Calculated properties

## intermetallic Fe₁₄AlSn (space group Cmmm, #65)
r2SCAN meta-GGA results
volume: 12 Å³/atom

## intermetallic Fe₅PtPdNi (space group Immm, #71)
GAM results
remark: doubtful: it includes the strain energy of another functional's geometry
energy relative to the Amm2 order: 0.093 meV/atom

## sodium zinc titanium telluride Na₂ZnTiTe₄ (space group I-4, #82)
HSE06 hybrid DFT results
calculated band gap: 1.7 eV

## intermetallic PdNi₃Au₃In₃ (space group P3m1, #156), (0001) plane strained biaxially by -0.8%
SOGGA11 results
density of states within about 0.2 eV of the Fermi level: 0.563 states/eV per atom
energy relative to the unstrained cell: 1.832 meV/atom
mean in-plane stress, positive in tension: -1.633 GPa

## intermetallic Ir₇Ga (space group Fm-3m, #225)
PET-MAD-S 1.6 (machine-learned potential) results
volume: 14 Å³/atom

## potassium cadmium tin iodide K₂CdSnI₆ (space group R3, #146), (0001) plane strained biaxially by +1%
HSE06 hybrid DFT results
lattice constant a: 8.489 Å
lattice constant c: 20.93 Å
density: 4.084 g/cm³
mean distance to the nearest neighbour: 3.140 Å
shortest distance from Cd to its first shell of neighbours: 2.955 Å
longest distance from Cd to its first shell of neighbours: 3.121 Å

## C₂ZnN₂Se₂ (space group C2/m, #12), P = 0.5 GPa
r2SCAN+D3(BJ) results
volume: 18 Å³/atom

## SnNi₂SeS₂ (space group C2/m, #12)
r2SCAN+rVV10 results
density of states within about 0.4 eV of the Fermi level: 0.522 states/eV per atom

## Sr₄PSbICl (space group P1, #1)
DFT (PBEsol) results
hole mass (harmonic mean over directions): 0.481 m_e
energy relative to the P2/m order: 4.102 meV/atom

## FeCo₂Ir₂ZnGa₂ (space group Imma, #74)
PBEsol+DMFT results
largest lasting moment of a d shell in the paramagnet: 2.707 μB
largest instantaneous moment of a d shell: 2.888 μB

## Ta6FeAlGa (space group P-6), +1% uniaxial strain along [0001]
r2SCAN meta-GGA results
mean transverse strain: -0.366 %

## ordered GaP₀.₅As₀.₅ (space group Cm, #8), (010) plane strained biaxially by +3%
PET-OMat-S (machine-learned potential) results
energy relative to the unstrained cell: 17.63 meV/atom
mean in-plane stress, positive in tension: 4.067 GPa

## ordered In₀.₇₅Ga₀.₂₅Te (space group Pmmm, #47), -2.4% [010] uniaxial strain, lateral dimensions fixed
DFT (PBEsol) results
density of states within about 0.2 eV of the Fermi level: 0.424 states/eV per atom
energy relative to the unstrained cell: 4.431 meV/atom
uniaxial stress, positive in tension: -2.381 GPa

## intermetallic FePtAuCu (space group I-4m2, #119)
EAM (force field) results
remark: without LO-TO splitting
top optical phonon: 220 cm-1

## HfSbS₄ (space group C2/m, #12)
vdW-DF2 results
volume: 26 Å³/atom

## Nb₄W₂Si₃Ge (space group Cm, #8)
HISS results
calculated band gap: 0.0 eV

## Sn₂Si₅C (space group I-4, #82), (001) plane strained biaxially by +3.6%
HSE06 hybrid DFT results
calculated band gap: 0.3 eV

## Li₂SiSeO₆ (space group R3, #146), lattice fixed to that of Li₂SiTeO₆
HSE06 hybrid DFT results
elastic constant C13: -8.61 GPa
elastic constant C33: 66.41 GPa
elastic constant C44: 13.62 GPa
Poisson's ratio (Hill average): 0.216

## intermetallic ScAuIn₅ (space group P4/mmm, #123), -3% [001] uniaxial strain, lateral dimensions fixed
HLE17 results
density of states within about 0.2 eV of the Fermi level: 0.474 states/eV per atom

## B₄NP₂As (space group P3m1, #156), P = 5 GPa
TPSS results
calculated band gap: 0.0 eV

## CuInSn6 (space group R-3), -1.2% uniaxial strain along [1-100]
HSE06 hybrid DFT results
calculated band gap: 0.0 eV

## chromium gold selenide Cr₂AuSe₄ (space group Fd-3m, #227)
r2SCAN+SOC results
calculated band gap: 0.0 eV

## LuGe (space group Cmcm)
MS-PBEl results
calculated band gap: 0.0 eV

## ordered In₀.₅Al₀.₅Se (space group I-42d, #122)
r2SCAN meta-GGA results
hole mass (harmonic mean over directions): 0.487 m_e